Computed values

Compound	Symmetry	System	Method	Ideal strength in ⟨100⟩ tension [GPa]	Critical strain at the ideal tensile strength [%]
Al2 Be3 Cu16	Fm-3m	along: 1 0 0	r2SCAN	22.6	25
Mo6 Os1 Si1	Pm-3	along: 1 0 0	r2SCAN	38.1	28